DFT results

ordered Rb0.2Na0.8I (010) surface (C2/m), 4.6 Å thin film by PET-OMAD-S (machine-learned potential) → E_surf 0.15 J/m²
Mg2Cd3S3Se2 (Cm), P substituting for S (next to 1 Cd and 3 Mg), 1 in 9 by DD-r2SCANH (remark: doubtful) → calculated max. energy gap near E_F 1.210 eV